DFT results

crystal	symmetry	system	theory	remark	electron mass in HSE06, in the heaviest direction [mₑ]
Mg8CdMo15O32	No. 8	carriers: electrons	HSE06	or more, without spin-orbit coupling	50